Simulation summary

When a (101̄0)-oriented Fe1 Pt6 V2 surface (space group P6̄2m) (film 19.1 angstroms in thickness) is calculated with DFT-PBEsol (remark: not the ground state; doubtful), the E_surf is 2.42 J/m2.
When a (0001)-oriented Ru1 V2 surface (space group P3̄m1) (film 13.3 angstroms in thickness) is calculated with DFT-HSE06 (remark: doubtful: it includes the strain energy of another functional's geometry), the E_surf is 2.99 J/m2.
We ran AM05 on the (101) surface of RhNi2Zn3 (space group P4/mmm) (11.0 Å film) (remark: doubtful: it includes the strain energy of another functional's geometry) and found that its E_surf is 2.58 J/m2.
When the (101) surface of Sr2Pd (space group I4/mcm) (5.1 Å film) is calculated with HSE12s (remark: doubtful: it includes the strain energy of another functional's geometry), the E_surf is 0.41 J/m2.
We ran DFT-r2SCAN on the (010) surface of Ti2Ni2GeSi (space group Pmc21) (14.0 Å film) and found that its E_surf is 2.47 J/m2.
We ran DFT-PBEsol on the (100) surface of CaNi2Ga2 (space group P4/nmm) (4.1 Å film) and found that its E_surf is 1.09 J/m2.
When a (100)-oriented Ca3 Pd1 surface (space group Pnma) (film 7.7 angstroms in thickness) is calculated with optPBE-vdW (remark: doubtful: it includes the strain energy of another functional's geometry), the E_surf is 0.65 J/m2.
We ran DFT-HSE06 on a (110)-oriented Ag1 Y5 surface (space group P4/mmm) (film 5.0 angstroms in thickness) (remark: doubtful: it includes the strain energy of another functional's geometry) and found that its E_surf is 0.86 J/m2.
We ran MS-PBEl on a (101̄0)-oriented C1 Sc2 surface (space group P3̄m1) (film 5.7 angstroms in thickness) (remark: doubtful: it includes the strain energy of another functional's geometry) and found that its E_surf is 1.56 J/m2.
We ran DFT-PBEsol on the (001) surface of CaPtSi (space group P213) (9.5 Å film) and found that its E_surf is 1.40 J/m2.
We ran r2SCAN+SOC on the (010) surface of Pb2HgS2I2 (space group C2/m) (6.6 Å film) (remark: doubtful: it includes the strain energy of another functional's geometry) and found that its E_surf is 0.26 J/m2.
When a (010)-oriented Ag2 Al1 surface (space group P2₁/m) (film 8.9 angstroms in thickness) is calculated with DFT (LDA) (remark: doubtful: it includes the strain energy of another functional's geometry), the E_surf is 1.26 J/m2.
We ran TM on a (100)-oriented Ca1 H4 Pt1 surface (space group Immm) (film 7.7 angstroms in thickness) (remark: doubtful: it includes the strain energy of another functional's geometry) and found that its E_surf is 0.68 J/m2.
We ran HSE12 on a (100)-oriented Nb6 Pd1 W1 surface (space group I4/mmm) (film 4.6 angstroms in thickness) (remark: doubtful: it includes the strain energy of another functional's geometry) and found that its E_surf is 2.50 J/m2.
When a (100)-oriented Co4 Mn1 Ni4 surface (space group I4/mmm) (film 11.1 angstroms in thickness) is calculated with DFT-r2SCAN, the E_surf is 2.51 J/m2.
We ran DFT-HSE06 on the (11-20) surface of GaAl3As3Sb (space group P3m1) (6.1 Å film) and found that its E_surf is 0.64 J/m2.
We ran EAM (force field) on a (110)-oriented Au1 Cu3 Pd2 surface (space group P4/mmm) (film 4.3 angstroms in thickness) and found that its E_surf is 1.39 J/m2.
We ran DFT-PBEsol on a (010)-oriented Mo3 Ti4 surface (space group Cm) (film 4.7 angstroms in thickness) and found that its E_surf is 2.55 J/m2.
When a (100)-oriented D022 TaNi₃ surface (space group I4/mmm) (film 5.4 angstroms in thickness) is calculated with SevenNet-l3i5 (machine-learned potential), the E_surf is 2.02 J/m2.
We ran DFT-HSE06 on a (001)-oriented Au1 Hf1 In1 surface (space group Cmcm) (film 6.8 angstroms in thickness) (remark: doubtful: it includes the strain energy of another functional's geometry) and found that its E_surf is 1.34 J/m2.
When a (110)-oriented Ag1 Rh2 Sc3 surface (space group P4/mmm) (film 9.0 angstroms in thickness) is calculated with PET-OMat-S (machine-learned potential), the E_surf is 1.24 J/m2.
We ran DFT-HSE06 on a (110)-oriented Ga3 Ti2 surface (space group P4/m) (film 4.4 angstroms in thickness) (remark: doubtful: it includes the strain energy of another functional's geometry) and found that its E_surf is 2.12 J/m2.
We ran WC on a (100)-oriented As2 Ba1 Cu1 Mg1 surface (space group I4̄m2) (film 4.2 angstroms in thickness) (remark: doubtful: it includes the strain energy of another functional's geometry) and found that its E_surf is 0.80 J/m2.
When the (100) surface of BaPtPdIn2 (space group P4/nmm) (4.7 Å film) is calculated with DFT-HSE06 (remark: doubtful: it includes the strain energy of another functional's geometry), the E_surf is 0.64 J/m2.
We ran N12 on a (112̄0)-oriented Au3 Cu1 In2 Sn3 surface (space group P3m1) (film 9.2 angstroms in thickness) (remark: doubtful: it includes the strain energy of another functional's geometry) and found that its E_surf is 0.48 J/m2.
We ran PET-OMAD-S (machine-learned potential) on a (100)-oriented Cd1 Se2 Zn1 surface (space group Pmn2₁) (film 6.2 angstroms in thickness) and found that its E_surf is 0.32 J/m2.
We ran DFT-HSE06 on a (001)-oriented Hf1 Ni2 Te3 surface (space group C2/m) (film 14.2 angstroms in thickness) (remark: doubtful: it includes the strain energy of another functional's geometry) and found that its E_surf is 0.33 J/m2.
When a (010)-oriented N1 Ti1 Zr1 surface (space group C2/m) (film 7.9 angstroms in thickness) is calculated with DFT-r2SCAN, the E_surf is 2.29 J/m2.
When a (010)-oriented Ga1 In2 N4 Sc1 surface (space group Cm) (film 8.0 angstroms in thickness) is calculated with MACE-MPA-0 (machine-learned potential), the E_surf is 1.46 J/m2.
When a (110)-oriented Ru2 Ta1 Ti3 surface (space group P4/mmm) (film 4.3 angstroms in thickness) is calculated with DFT-PBEsol, the E_surf is 2.45 J/m2.
We ran DFT-PBEsol on the (11-20) surface of CaLaNi4Ge2 (space group P-6m2) (6.1 Å film) and found that its E_surf is 1.43 J/m2.
When a (112̄0)-oriented Cs1 Rh1 Se2 surface (space group R3m) (film 5.8 angstroms in thickness) is calculated with DFT-PBEsol, the E_surf is 0.54 J/m2.